Relaxed structures from a DFT study of these cases:
- tris(acetylacetonato)rhodium adsorbed on a full inhibitor layer of aniline (bound by aniline → C6H6N* + ½ H2; 1.9 per nm²) on bare Ru(0001)
- the reaction Rh(acac)3 → C15H20O6Rh* + H* (by C-H scission; Rh(acac)3 = tris(acetylacetonato)rhodium) at a full inhibitor layer of aniline (bound by aniline → C6H6N* + ½ H2; 1.9 per nm²) on bare Ru(0001)
- the reaction [C6H5N]H* + Rh(acac)3 → [C6H5N]Rh(acac)2* + Hacac (Rh(acac)3 = tris(acetylacetonato)rhodium) at a full inhibitor layer of aniline (bound by aniline → C6H6N* + ½ H2; 1.9 per nm²) on bare Ru(0001)
- the reaction Rh(acac)3 → Rh(acac)2* + acac* (Rh(acac)3 = tris(acetylacetonato)rhodium) at a full inhibitor layer of aniline (bound by aniline → C6H6N* + ½ H2; 1.9 per nm²) on bare Ru(0001)
- tris(acetylacetonato)rhodium adsorbed on a full inhibitor layer of aniline (bound by aniline → C6H6N* + ½ H2; 1.9 per nm²), less one molecule per cell, on bare Ru(0001)
- the reaction Rh(acac)3 → C15H20O6Rh* + H* (by C-H scission; Rh(acac)3 = tris(acetylacetonato)rhodium) at a full inhibitor layer of aniline (bound by aniline → C6H6N* + ½ H2; 1.9 per nm²), less one molecule per cell, on bare Ru(0001)

They can include metastable forms and reference structures, such as a clean host or a free molecule. Learned potentials proposed many of the starting structures, and made any amorphous part.

A slab (C33H39N3O6RhRu100), relaxed in r2SCAN+rVV10 with the first 50 atoms held:
182
Lattice="13.485 0 0 -6.7425 11.6784 0 0 0 30" pbc="T T F"
Ru 0 1.557 6
Ru 2.697 1.557 6
Ru 5.394 1.557 6
Ru 8.091 1.557 6
Ru 10.788 1.557 6
Ru -1.349 3.893 6
Ru 1.348 3.893 6
Ru 4.045 3.893 6
Ru 6.742 3.893 6
Ru 9.439 3.893 6
Ru -2.697 6.229 6
Ru 0 6.229 6
Ru 2.697 6.229 6
Ru 5.394 6.229 6
Ru 8.091 6.229 6
Ru -4.046 8.564 6
Ru -1.349 8.564 6
Ru 1.348 8.564 6
Ru 4.045 8.564 6
Ru 6.742 8.564 6
Ru -5.394 10.9 6
Ru -2.697 10.9 6
Ru 0 10.9 6
Ru 2.697 10.9 6
Ru 5.394 10.9 6
Ru 1.348 0.779 8.126
Ru 4.045 0.779 8.126
Ru 6.742 0.779 8.126
Ru 9.439 0.779 8.126
Ru 12.136 0.779 8.126
Ru 0 3.114 8.126
Ru 2.697 3.114 8.126
Ru 5.394 3.114 8.126
Ru 8.091 3.114 8.126
Ru 10.788 3.114 8.126
Ru -1.349 5.45 8.126
Ru 1.348 5.45 8.126
Ru 4.045 5.45 8.126
Ru 6.742 5.45 8.126
Ru 9.439 5.45 8.126
Ru -2.697 7.786 8.126
Ru 0 7.786 8.126
Ru 2.697 7.786 8.126
Ru 5.394 7.786 8.126
Ru 8.091 7.786 8.126
Ru -4.046 10.121 8.126
Ru -1.349 10.121 8.126
Ru 1.348 10.121 8.126
Ru 4.045 10.121 8.126
Ru 6.742 10.121 8.126
Ru 2.688 1.568 10.238
Ru 8.098 1.556 10.247
Ru 10.797 1.557 10.248
Ru -1.34 3.888 10.228
Ru 4.041 3.892 10.242
Ru 6.743 3.884 10.241
Ru 9.436 3.899 10.237
Ru 5.398 6.229 10.22
Ru 4.038 8.567 10.247
Ru 6.749 8.565 10.245
Ru -5.39 10.904 10.248
Ru -2.69 10.905 10.225
Ru 5.398 1.549 10.259
Ru -0.005 1.559 10.257
Ru 1.349 3.921 10.257
Ru -2.703 6.232 10.252
Ru 0.036 6.219 10.267
Ru 2.68 6.234 10.251
Ru 8.084 6.234 10.272
Ru -4.043 8.565 10.263
Ru -1.34 8.559 10.251
Ru 1.35 8.565 10.264
Ru -0.002 10.91 10.259
Ru 2.703 10.913 10.258
Ru 5.398 10.903 10.259
Ru 12.158 0.735 12.314
Ru 1.349 0.775 12.29
Ru 4.025 0.844 12.322
Ru 9.456 0.755 12.289
Ru 2.695 3.138 12.275
Ru 5.406 3.122 12.285
Ru 8.115 3.086 12.265
Ru 4.028 5.437 12.298
Ru 9.458 5.447 12.279
Ru -1.353 5.469 12.275
Ru -2.682 7.772 12.288
Ru 0.03 7.806 12.299
Ru 2.665 7.844 12.305
Ru 5.399 7.816 12.295
Ru -4.046 10.133 12.307
Ru -1.312 10.086 12.348
Ru 1.399 10.118 12.29
Ru 4.04 10.157 12.299
Ru 6.721 10.154 12.283
Ru 6.776 0.804 12.355
Ru 0.03 3.073 12.354
Ru 10.756 3.114 12.378
Ru 6.775 5.387 12.352
Ru 8.105 7.793 12.351
Ru 1.351 5.548 12.647
C 4.328 6.805 14.326
C 2.967 0.04 14.396
C 5.464 0.063 14.45
C -0.997 2.406 14.441
C 10.909 4.291 14.421
C -0.098 4.742 14.425
C 5.655 4.727 14.39
C -1.468 5.229 14.385
C 4.364 5.373 14.406
C 6.816 6.938 14.44
C 5.528 7.605 14.407
C -2.54 9.592 14.398
C -3.802 10.284 14.446
C 4.198 0.779 14.453
N 6.609 0.802 14.502
C 11.128 2.887 14.508
C 0.122 3.3 14.479
C 6.864 5.492 14.495
N 7.944 7.704 14.504
C -1.286 10.287 14.491
N 0.97 5.605 14.586
H 3.387 7.287 14.589
H 7.395 0.201 14.747
H 2.048 0.572 14.66
H 12.662 1.365 14.715
H 5.709 3.673 14.68
H 8.738 7.107 14.743
H -2.536 8.53 14.653
H 9.946 4.679 14.752
H 3.519 4.856 14.841
H -1.635 6.213 14.792
H -4.673 9.759 14.828
H 4.202 1.775 14.884
H 10.367 2.233 14.918
H 1.076 2.965 14.876
H 7.757 5.024 14.898
H 5.478 8.593 14.854
H -0.421 9.774 14.905
H 2.511 10.553 15.109
O 1.348 8.33 16.052
C 2.432 10.389 16.196
Rh 1.028 6.433 16.537
O -0.941 6.969 16.53
C 2.415 8.916 16.452
H 1.496 10.837 16.538
H -3.419 7.062 16.575
H 3.277 10.879 16.677
H -3.121 8.774 16.848
H 2.488 0.035 16.94
H -1.782 4.479 16.857
O 2.956 5.998 16.853
H 5.472 5.676 17.01
C 3.528 8.307 17.038
H 2.263 3.572 17.087
O 2.66 2.661 17.201
O 0.894 4.466 17.169
C 3.764 6.932 17.162
C -3.006 7.779 17.285
H 4.339 8.962 17.324
C -1.548 7.487 17.521
C 1.7 1.871 17.642
C 0.018 3.65 17.591
C 5.09 6.454 17.674
H 5.816 7.261 17.745
C -1.382 4.102 17.802
C 2.138 0.474 17.88
C 0.412 2.313 17.855
H -0.325 1.611 18.213
H 11.468 3.301 18.174
H -3.575 7.745 18.214
H -5.408 11.543 18.286
H -1.388 4.941 18.504
O 1.209 7.006 18.518
H 2.99 0.468 18.564
H 4.948 6.002 18.66
C -1.016 7.791 18.779
C 0.298 7.558 19.2
H -1.689 8.246 19.491
H 1.606 8.568 20.536
C 0.708 7.95 20.593
H -0.076 8.49 21.121
H 0.971 7.054 21.158

A slab (C28H31N3O4RhRu100), relaxed in r2SCAN+rVV10 with the first 50 atoms held:
167
Lattice="13.485 0 0 -6.7425 11.6784 0 0 0 30" pbc="T T F"
Ru 0 1.557 6
Ru 2.697 1.557 6
Ru 5.394 1.557 6
Ru 8.091 1.557 6
Ru 10.788 1.557 6
Ru -1.349 3.893 6
Ru 1.348 3.893 6
Ru 4.045 3.893 6
Ru 6.742 3.893 6
Ru 9.439 3.893 6
Ru -2.697 6.229 6
Ru 0 6.229 6
Ru 2.697 6.229 6
Ru 5.394 6.229 6
Ru 8.091 6.229 6
Ru -4.046 8.564 6
Ru -1.349 8.564 6
Ru 1.348 8.564 6
Ru 4.045 8.564 6
Ru 6.742 8.564 6
Ru -5.394 10.9 6
Ru -2.697 10.9 6
Ru 0 10.9 6
Ru 2.697 10.9 6
Ru 5.394 10.9 6
Ru 1.348 0.779 8.126
Ru 4.045 0.779 8.126
Ru 6.742 0.779 8.126
Ru 9.439 0.779 8.126
Ru 12.136 0.779 8.126
Ru 0 3.114 8.126
Ru 2.697 3.114 8.126
Ru 5.394 3.114 8.126
Ru 8.091 3.114 8.126
Ru 10.788 3.114 8.126
Ru -1.349 5.45 8.126
Ru 1.348 5.45 8.126
Ru 4.045 5.45 8.126
Ru 6.742 5.45 8.126
Ru 9.439 5.45 8.126
Ru -2.697 7.786 8.126
Ru 0 7.786 8.126
Ru 2.697 7.786 8.126
Ru 5.394 7.786 8.126
Ru 8.091 7.786 8.126
Ru -4.046 10.121 8.126
Ru -1.349 10.121 8.126
Ru 1.348 10.121 8.126
Ru 4.045 10.121 8.126
Ru 6.742 10.121 8.126
Ru -0.008 1.559 10.24
Ru 2.682 1.57 10.234
Ru 8.095 1.55 10.246
Ru 10.794 1.553 10.242
Ru 1.346 3.906 10.249
Ru 4.051 3.887 10.239
Ru 6.741 3.882 10.247
Ru 9.439 3.891 10.235
Ru 0.013 6.229 10.224
Ru 2.687 6.236 10.244
Ru 5.397 6.229 10.219
Ru 4.044 8.57 10.244
Ru 6.744 8.561 10.246
Ru -5.395 10.909 10.247
Ru -2.692 10.905 10.22
Ru 5.397 1.55 10.259
Ru -1.341 3.899 10.272
Ru -2.683 6.219 10.282
Ru 8.083 6.233 10.272
Ru -1.331 8.549 10.264
Ru -4.049 8.564 10.254
Ru 1.337 8.565 10.271
Ru -0.002 10.905 10.259
Ru 2.694 10.899 10.26
Ru 5.394 10.901 10.259
Ru 9.449 0.744 12.284
Ru 12.146 0.744 12.289
Ru 1.339 0.802 12.289
Ru 4.02 0.842 12.328
Ru 5.402 3.116 12.288
Ru 8.111 3.082 12.265
Ru 2.684 3.15 12.269
Ru 4.034 5.438 12.293
Ru 9.457 5.442 12.273
Ru -2.715 7.793 12.295
Ru 2.703 7.834 12.296
Ru 5.39 7.815 12.313
Ru 8.104 7.8 12.343
Ru -4.05 10.145 12.289
Ru -1.319 10.09 12.326
Ru 1.38 10.084 12.297
Ru 4.032 10.151 12.299
Ru 6.722 10.156 12.279
Ru 6.779 0.79 12.36
Ru 0.022 3.088 12.42
Ru 10.76 3.087 12.396
Ru 1.363 5.443 12.358
Ru 6.776 5.39 12.35
Ru -1.398 5.466 12.416
Ru 0.013 7.763 12.395
N 0.096 6.196 13.803
C -2.641 9.64 14.343
C 5.47 0.041 14.442
C 2.974 0.141 14.408
C 5.678 4.766 14.391
C 4.397 5.426 14.403
C 4.363 6.859 14.377
C 6.851 6.962 14.438
C 5.568 7.643 14.439
C -3.865 10.387 14.413
N 6.645 0.728 14.5
C 4.238 0.811 14.46
C -0.667 2.551 14.519
C 11.364 2.558 14.503
C 0.07 3.764 14.531
C 10.671 3.794 14.512
C -2.089 5.056 14.456
C 6.892 5.515 14.493
N 7.991 7.709 14.482
C -1.35 10.268 14.461
C -0.623 5.068 14.628
H -2.674 8.584 14.613
H 2.09 0.711 14.701
H 5.72 3.71 14.674
H 8.776 7.101 14.725
H 3.429 7.344 14.661
H 7.406 0.098 14.756
H 3.538 4.898 14.792
H -4.748 9.901 14.812
H -0.187 1.643 14.869
H 10.854 1.669 14.858
H 4.297 1.812 14.873
H 1.081 3.749 14.92
H 9.655 3.807 14.895
H 7.786 5.05 14.9
H -2.603 5.921 14.86
H 5.539 8.634 14.882
H -0.533 9.708 14.912
Rh 0.133 6.499 15.863
O 1.91 5.564 16.045
O -1.655 7.457 16.079
H 3.046 10.204 16.269
H -4.107 8.306 16.467
O 0.966 8.383 16.482
H 3.635 4.051 16.881
C 2.76 6.013 16.893
C 2.118 8.442 16.993
H -3.052 9.608 16.98
C -2.183 7.679 17.226
C -3.378 8.594 17.225
C 2.665 9.826 17.225
C 2.92 7.331 17.323
C 3.706 4.979 17.446
H 4.738 5.333 17.447
H 1.867 10.494 17.547
O 0.138 5.946 17.842
H 3.804 7.527 17.918
H 3.482 9.837 17.946
H -3.863 8.61 18.199
H 3.42 4.77 18.481
C -1.78 7.179 18.464
C -0.687 6.341 18.71
H -2.381 7.462 19.316
H -0.47 4.751 20.11
C -0.429 5.842 20.106
H 0.581 6.128 20.406
H -1.146 6.232 20.825

A slab (C27H33N2O6RhRu100), relaxed in r2SCAN+rVV10 with the first 50 atoms held:
169
Lattice="13.485 0 0 -6.7425 11.6784 0 0 0 27.5" pbc="T T F"
Ru 0 1.557 6
Ru 2.697 1.557 6
Ru 5.394 1.557 6
Ru 8.091 1.557 6
Ru 10.788 1.557 6
Ru -1.349 3.893 6
Ru 1.348 3.893 6
Ru 4.045 3.893 6
Ru 6.742 3.893 6
Ru 9.439 3.893 6
Ru -2.697 6.229 6
Ru 0 6.229 6
Ru 2.697 6.229 6
Ru 5.394 6.229 6
Ru 8.091 6.229 6
Ru -4.046 8.564 6
Ru -1.349 8.564 6
Ru 1.348 8.564 6
Ru 4.045 8.564 6
Ru 6.742 8.564 6
Ru -5.394 10.9 6
Ru -2.697 10.9 6
Ru 0 10.9 6
Ru 2.697 10.9 6
Ru 5.394 10.9 6
Ru 1.348 0.779 8.126
Ru 4.045 0.779 8.126
Ru 6.742 0.779 8.126
Ru 9.439 0.779 8.126
Ru 12.136 0.779 8.126
Ru 0 3.114 8.126
Ru 2.697 3.114 8.126
Ru 5.394 3.114 8.126
Ru 8.091 3.114 8.126
Ru 10.788 3.114 8.126
Ru -1.349 5.45 8.126
Ru 1.348 5.45 8.126
Ru 4.045 5.45 8.126
Ru 6.742 5.45 8.126
Ru 9.439 5.45 8.126
Ru -2.697 7.786 8.126
Ru 0 7.786 8.126
Ru 2.697 7.786 8.126
Ru 5.394 7.786 8.126
Ru 8.091 7.786 8.126
Ru -4.046 10.121 8.126
Ru -1.349 10.121 8.126
Ru 1.348 10.121 8.126
Ru 4.045 10.121 8.126
Ru 6.742 10.121 8.126
Ru -1.327 3.904 10.22
Ru 1.342 3.893 10.23
Ru 4.051 3.89 10.249
Ru 9.433 3.898 10.235
Ru 2.695 6.233 10.249
Ru 5.391 6.224 10.219
Ru -1.351 8.559 10.246
Ru 6.749 8.558 10.248
Ru -5.395 10.9 10.248
Ru -2.694 10.898 10.228
Ru 5.397 1.546 10.266
Ru 8.101 1.543 10.274
Ru -0.01 1.573 10.26
Ru 2.689 1.562 10.251
Ru 10.795 1.55 10.255
Ru 6.734 3.885 10.253
Ru -2.698 6.23 10.257
Ru 0.007 6.228 10.255
Ru 8.084 6.234 10.265
Ru -4.042 8.563 10.263
Ru 1.348 8.569 10.254
Ru 4.035 8.57 10.252
Ru -0.001 10.903 10.269
Ru 2.698 10.915 10.285
Ru 5.382 10.885 10.266
Ru 12.187 0.74 12.303
Ru 1.352 0.796 12.281
Ru 4.036 0.823 12.326
Ru 2.666 3.133 12.269
Ru 5.38 3.115 12.295
Ru 8.102 3.126 12.264
Ru 10.756 3.153 12.318
Ru 1.313 5.436 12.29
Ru 4.021 5.433 12.331
Ru 6.774 5.405 12.34
Ru -1.324 5.489 12.295
Ru 9.474 5.464 12.274
Ru -2.662 7.729 12.304
Ru 0.032 7.746 12.291
Ru 2.646 7.782 12.291
Ru 5.389 7.804 12.28
Ru -4.05 10.127 12.321
Ru -1.314 10.074 12.349
Ru 1.366 10.091 12.288
Ru 6.747 10.113 12.274
Ru 6.768 0.8 12.355
Ru 9.495 0.808 12.373
Ru -0.019 3.078 12.394
Ru 8.111 7.791 12.359
Ru 4.018 10.122 12.351
O 12.667 0.949 14.379
C -0.524 2.33 14.389
C 10.387 2.752 14.373
C -1.714 3.176 14.379
C 5.548 4.794 14.435
C 4.284 6.895 14.373
C 6.765 6.977 14.425
C 5.5 7.669 14.389
C -2.496 9.556 14.434
C -3.759 11.659 14.425
C 5.483 0.05 14.452
C 4.203 0.739 14.46
N 6.619 0.806 14.494
O 10.003 1.425 14.458
C 4.282 5.468 14.476
C 6.774 5.535 14.487
N 7.911 7.714 14.497
C -3.764 10.229 14.468
C -1.257 10.275 14.494
H 3.361 7.397 14.636
H 2.06 0.481 14.712
H 5.591 3.741 14.722
H -2.475 8.496 14.698
H 1.73 8.763 14.688
H 7.431 0.256 14.783
H 8.392 3.341 14.828
H -1.561 4.182 14.763
H 8.688 7.109 14.767
H 5.494 8.675 14.783
H 4.192 1.741 14.876
H 1.578 2.454 14.926
H 3.417 4.961 14.889
H 7.647 5.073 14.914
H -4.629 9.701 14.855
H -0.376 9.779 14.884
O 3.724 10.384 14.881
H 9.598 4.668 14.97
C 9.411 3.602 15.137
C 0.599 2.709 15.339
H 0.595 3.788 15.508
Rh 11.166 0.435 15.744
C 2.029 8.952 15.73
C 3.397 9.539 15.817
H 1.358 9.72 16.131
H 9.479 3.387 16.212
H 0.466 2.193 16.294
H 1.913 8.043 16.322
O 11.706 2.033 16.83
O 9.52 0.127 16.883
C 4.21 9.206 16.892
O 5.686 11.061 16.945
C 5.396 9.869 17.266
H 7.162 8.731 17.408
H 3.929 8.334 17.468
H 7.1 0.695 17.787
C 9.213 0.812 17.905
C 11.148 2.376 17.92
H -1.755 4.42 17.982
C 6.418 9.151 18.093
C 7.885 0.453 18.508
C 9.981 1.837 18.469
C -1.657 3.527 18.606
H -0.59 3.317 18.697
H 5.979 8.329 18.658
H 1.102 11.055 18.685
H 6.927 9.846 18.759
H 7.694 0.985 19.437
H 9.612 2.289 19.379
H -2.079 3.73 19.588

A slab (C27H33N2O6RhRu100), relaxed in r2SCAN+rVV10 with the first 50 atoms held:
169
Lattice="13.485 0 0 -6.7425 11.6784 0 0 0 27.5" pbc="T T F"
Ru 0 1.557 6
Ru 2.697 1.557 6
Ru 5.394 1.557 6
Ru 8.091 1.557 6
Ru 10.788 1.557 6
Ru -1.349 3.893 6
Ru 1.348 3.893 6
Ru 4.045 3.893 6
Ru 6.742 3.893 6
Ru 9.439 3.893 6
Ru -2.697 6.229 6
Ru 0 6.229 6
Ru 2.697 6.229 6
Ru 5.394 6.229 6
Ru 8.091 6.229 6
Ru -4.046 8.564 6
Ru -1.349 8.564 6
Ru 1.348 8.564 6
Ru 4.045 8.564 6
Ru 6.742 8.564 6
Ru -5.394 10.9 6
Ru -2.697 10.9 6
Ru 0 10.9 6
Ru 2.697 10.9 6
Ru 5.394 10.9 6
Ru 1.348 0.779 8.126
Ru 4.045 0.779 8.126
Ru 6.742 0.779 8.126
Ru 9.439 0.779 8.126
Ru 12.136 0.779 8.126
Ru 0 3.114 8.126
Ru 2.697 3.114 8.126
Ru 5.394 3.114 8.126
Ru 8.091 3.114 8.126
Ru 10.788 3.114 8.126
Ru -1.349 5.45 8.126
Ru 1.348 5.45 8.126
Ru 4.045 5.45 8.126
Ru 6.742 5.45 8.126
Ru 9.439 5.45 8.126
Ru -2.697 7.786 8.126
Ru 0 7.786 8.126
Ru 2.697 7.786 8.126
Ru 5.394 7.786 8.126
Ru 8.091 7.786 8.126
Ru -4.046 10.121 8.126
Ru -1.349 10.121 8.126
Ru 1.348 10.121 8.126
Ru 4.045 10.121 8.126
Ru 6.742 10.121 8.126
Ru -1.328 3.904 10.22
Ru 1.342 3.893 10.23
Ru 4.051 3.889 10.248
Ru 9.434 3.897 10.235
Ru 2.696 6.232 10.249
Ru 5.391 6.224 10.219
Ru -1.352 8.559 10.245
Ru 6.749 8.559 10.248
Ru -5.395 10.9 10.249
Ru -2.695 10.898 10.228
Ru 5.397 1.546 10.266
Ru 8.101 1.543 10.275
Ru -0.009 1.573 10.26
Ru 2.689 1.562 10.251
Ru 10.795 1.551 10.256
Ru 6.734 3.884 10.252
Ru -2.697 6.229 10.257
Ru 0.008 6.227 10.255
Ru 8.083 6.234 10.264
Ru -4.042 8.563 10.262
Ru 1.348 8.569 10.254
Ru 4.034 8.571 10.253
Ru -0.001 10.903 10.27
Ru 2.698 10.915 10.286
Ru 5.382 10.885 10.266
Ru 12.188 0.741 12.303
Ru 1.352 0.796 12.281
Ru 4.037 0.822 12.324
Ru 2.667 3.133 12.268
Ru 5.379 3.115 12.296
Ru 8.101 3.126 12.264
Ru 10.757 3.153 12.318
Ru 1.312 5.435 12.29
Ru 4.021 5.433 12.33
Ru 6.774 5.405 12.336
Ru -1.324 5.488 12.295
Ru 9.473 5.463 12.274
Ru -2.662 7.729 12.305
Ru 0.032 7.746 12.291
Ru 2.646 7.782 12.292
Ru 5.388 7.805 12.28
Ru -4.051 10.127 12.32
Ru -1.315 10.075 12.346
Ru 1.366 10.091 12.288
Ru 6.747 10.112 12.275
Ru 6.767 0.8 12.355
Ru 9.494 0.809 12.373
Ru -0.018 3.078 12.393
Ru 8.111 7.789 12.359
Ru 4.018 10.123 12.353
O 12.667 0.952 14.38
C -0.526 2.334 14.389
C 10.385 2.755 14.375
C -1.716 3.179 14.382
C 5.531 4.798 14.44
C 4.28 6.906 14.363
C 6.763 6.971 14.424
C 5.502 7.671 14.387
C -2.505 9.554 14.435
C -3.765 11.658 14.428
C 5.476 0.048 14.452
C 4.197 0.736 14.461
N 6.613 0.803 14.494
O 10 1.428 14.46
C 4.27 5.478 14.474
C 6.761 5.53 14.486
N 7.913 7.702 14.497
C -3.771 10.229 14.469
C -1.265 10.272 14.492
H 3.359 7.414 14.624
H 2.054 0.48 14.715
H 5.567 3.744 14.728
H -2.485 8.495 14.698
H 1.728 8.766 14.687
H 7.424 0.253 14.784
H 8.39 3.342 14.832
H -1.564 4.186 14.764
H 8.687 7.093 14.766
H 5.501 8.678 14.782
H -4.638 9.699 14.848
H 4.187 1.741 14.871
H 1.575 2.447 14.93
H 3.399 4.979 14.884
H 7.632 5.06 14.91
H -0.384 9.775 14.878
O 3.726 10.386 14.874
H 9.593 4.672 14.967
C 9.41 3.607 15.138
C 0.597 2.716 15.337
H 0.602 3.798 15.49
Rh 11.166 0.437 15.742
C 2.028 8.957 15.728
C 3.398 9.542 15.812
H 1.359 9.726 16.128
H 9.48 3.397 16.213
H 0.457 2.216 16.299
H 1.913 8.05 16.322
O 11.71 2.028 16.835
O 9.52 0.127 16.882
C 4.212 9.209 16.886
O 5.695 11.057 16.93
C 5.405 9.867 17.251
H 7.13 8.664 17.366
H 3.929 8.339 17.465
H 7.092 0.701 17.742
C 9.202 0.823 17.893
C 11.142 2.38 17.917
H -1.655 4.393 17.948
C 6.431 9.139 18.064
C 7.865 0.474 18.482
C 9.966 1.852 18.457
C -1.656 3.523 18.61
H 5.983 8.355 18.673
H 6.993 9.835 18.684
H 1.08 11.08 18.679
H -0.612 3.259 18.791
H 7.658 1.023 19.397
H 9.587 2.314 19.357
H -2.136 3.785 19.55

A slab (C27H33N2O6RhRu100), relaxed in r2SCAN+rVV10 with the first 50 atoms held:
169
Lattice="13.485 0 0 -6.7425 11.6784 0 0 0 27.5" pbc="T T F"
Ru 0 1.557 6
Ru 2.697 1.557 6
Ru 5.394 1.557 6
Ru 8.091 1.557 6
Ru 10.788 1.557 6
Ru -1.349 3.893 6
Ru 1.348 3.893 6
Ru 4.045 3.893 6
Ru 6.742 3.893 6
Ru 9.439 3.893 6
Ru -2.697 6.229 6
Ru 0 6.229 6
Ru 2.697 6.229 6
Ru 5.394 6.229 6
Ru 8.091 6.229 6
Ru -4.046 8.564 6
Ru -1.349 8.564 6
Ru 1.348 8.564 6
Ru 4.045 8.564 6
Ru 6.742 8.564 6
Ru -5.394 10.9 6
Ru -2.697 10.9 6
Ru 0 10.9 6
Ru 2.697 10.9 6
Ru 5.394 10.9 6
Ru 1.348 0.779 8.126
Ru 4.045 0.779 8.126
Ru 6.742 0.779 8.126
Ru 9.439 0.779 8.126
Ru 12.136 0.779 8.126
Ru 0 3.114 8.126
Ru 2.697 3.114 8.126
Ru 5.394 3.114 8.126
Ru 8.091 3.114 8.126
Ru 10.788 3.114 8.126
Ru -1.349 5.45 8.126
Ru 1.348 5.45 8.126
Ru 4.045 5.45 8.126
Ru 6.742 5.45 8.126
Ru 9.439 5.45 8.126
Ru -2.697 7.786 8.126
Ru 0 7.786 8.126
Ru 2.697 7.786 8.126
Ru 5.394 7.786 8.126
Ru 8.091 7.786 8.126
Ru -4.046 10.121 8.126
Ru -1.349 10.121 8.126
Ru 1.348 10.121 8.126
Ru 4.045 10.121 8.126
Ru 6.742 10.121 8.126
Ru 2.69 1.551 10.221
Ru -1.351 3.892 10.231
Ru 1.345 3.893 10.244
Ru 9.437 3.897 10.241
Ru -0.001 6.228 10.238
Ru 5.387 6.221 10.227
Ru -1.346 8.559 10.246
Ru 4.041 8.567 10.245
Ru 6.751 8.558 10.242
Ru -5.392 10.895 10.249
Ru -2.69 10.899 10.226
Ru 5.399 1.548 10.26
Ru 8.1 1.548 10.27
Ru -0.015 1.562 10.26
Ru 10.795 1.554 10.271
Ru 4.052 3.886 10.255
Ru 6.739 3.89 10.255
Ru -2.696 6.225 10.258
Ru 2.703 6.226 10.261
Ru 8.084 6.235 10.266
Ru -4.037 8.565 10.259
Ru 1.349 8.565 10.252
Ru 0.001 10.902 10.265
Ru 2.698 10.913 10.266
Ru 5.392 10.893 10.257
Ru 12.172 0.72 12.334
Ru 1.358 0.78 12.269
Ru 4.038 0.831 12.318
Ru 6.765 0.8 12.344
Ru 0.049 3.096 12.346
Ru 2.685 3.113 12.274
Ru 5.409 3.111 12.287
Ru 8.102 3.137 12.274
Ru 6.773 5.434 12.331
Ru -1.331 5.489 12.29
Ru 1.304 5.465 12.301
Ru 9.48 5.469 12.279
Ru -2.655 7.728 12.3
Ru 0.042 7.747 12.29
Ru 2.666 7.818 12.295
Ru 5.38 7.834 12.309
Ru 8.13 7.801 12.349
Ru -4.038 10.131 12.32
Ru -1.309 10.079 12.345
Ru 1.377 10.084 12.285
Ru 4.029 10.13 12.294
Ru 6.75 10.122 12.272
Ru 9.471 0.773 12.363
Ru 10.739 3.142 12.401
Ru 4.054 5.439 12.404
H 2.578 4.6 13.294
C 3.004 0.01 14.415
C 5.498 0.067 14.442
C 4.224 0.764 14.449
C -1.03 2.23 14.421
C 9.936 2.578 14.444
C 6.814 7.117 14.435
C 4.349 7.206 14.362
C 5.601 7.901 14.42
C -2.483 9.579 14.446
N 6.634 0.818 14.473
O 12.34 0.88 14.477
O 9.671 1.232 14.487
C 0.249 2.844 14.506
C 11.275 3.067 14.471
C 5.453 5.024 14.528
C 6.727 5.673 14.477
C 4.256 5.784 14.549
N 8.009 7.759 14.494
C -3.747 10.258 14.468
C -1.243 10.293 14.495
H 3.449 7.774 14.568
H 2.08 0.512 14.699
H 8.745 7.093 14.734
H -2.471 8.521 14.714
H 7.451 0.28 14.769
H 7.893 3.195 14.801
H 5.424 3.982 14.844
H 5.651 8.918 14.797
H 4.22 1.77 14.855
H 1.062 2.22 14.861
H 0.265 3.858 14.896
H -2.053 4.06 14.881
H 7.574 5.165 14.899
H -4.613 9.732 14.853
H -0.355 9.803 14.874
H 3.368 5.381 15.016
H 1.52 8.484 14.969
C 8.901 3.347 15.206
H 9.163 4.405 15.231
O 3.271 10.305 15.185
Rh 10.853 0.341 15.88
C 1.84 8.621 16.01
C 3.119 9.398 16.087
H 8.881 2.96 16.234
H 1.901 7.655 16.51
H 1.077 9.226 16.513
O 11.563 1.96 16.84
C 4.021 9.108 17.114
O 5.383 11.06 17.124
O 9.336 0.092 17.162
C 5.15 9.858 17.47
H 3.857 8.185 17.653
H 7.051 8.962 17.682
H -1.469 4.283 17.82
C 11.115 2.355 17.959
C 9.174 0.807 18.202
C 6.211 9.236 18.328
H 7.072 0.542 18.351
C 9.997 1.85 18.634
C -1.588 3.489 18.56
H -0.587 3.133 18.809
H 5.857 8.338 18.828
C 7.95 0.443 18.993
H 6.579 9.958 19.056
H 1.272 11.074 19.293
H -2.061 3.888 19.454
H 9.726 2.333 19.562
H 7.827 1.068 19.874
